The neutral O interstitial (O_i) in ordered In0.875Al0.125P (space group No. 42) (32-atom simulation cell) was studied in AM05, where its theoretical largest gap near EF equals 1.034 eV and its theoretical energy separation between the highest filled and lowest empty states equals 1.034 eV.
Within DD-PBE0, MgP2H10O10 (space group No. 2) is found to have a theoretical largest gap near EF of 9.503 eV and a theoretical energy separation between the highest filled and lowest empty states of 9.503 eV.